We ran GGA-PBEsol on tetragonal AlB4N5 in I-4 and found that its θD^el is 1529 K.
We ran OFR2 on Na4GaCl5 in C2/m (remark: doubtful: it includes the strain energy of another functional's geometry) and found that its formation energy from the elements is -1.7 eV atom⁻¹.
When pyrite-type GeN2 in Pa-3 is calculated with HSE, the computed VBM–CBM gap is 3.9 eV.
When FeCo4Pt6Zn in Pmm2 is calculated with SevenNet-l3i5 (machine-learned potential), the lowest optical phonon frequency at Γ (imaginary shown as negative) is -39.29 1/cm.
When monoclinic CrZrN2 in C2/m (parallel (FM) spin order) is calculated with GGA-PBEsol, the net magnetic moment μ is 0.5 μ_B/atom.
We ran r²SCAN on rhombohedral InAl4NAs4 in R3m (in the InAl4NP4 lattice) and found that its density of electronic states g(E) within roughly 0.2 eV on either side of the Fermi level is 0.041 states/eV per atom.
When tetragonal MnRu2PdCo2 in P4mm is calculated with rVV10 (remark: not the ground state), the formation energy from the elements is 0.1 eV atom⁻¹.
We ran PET-OMat-S (machine-learned potential) on Cu2InSn in Amm2 and found that its θD^el is 228.9 K.
When orthorhombic Sc8BiSbTe6 in Fmm2 is calculated with HISS, the computed VBM–CBM gap is 0.0 eV.
We ran r²SCAN on Cs2CuBrCl6 in I4/mmm (+1.5% shear strain between [001] and [100]) and found that its effective mass of electrons is 0.41 m0.
We ran GGA-PBEsol on trigonal ZrTa5C3Ge3 in P3m1 and found that its formation energy from the elements is 0.1 eV atom⁻¹.
When orthorhombic Ta5VCoSb in Pmm2 is calculated with PBEsol+SOC, the density of electronic states g(E) within roughly 0.2 eV on either side of the Fermi level is 1.184 states/eV per atom, the largest atomic spin magnetic moment is 0.715 μB and the maximum absolute local orbital moment is 0.081 μB.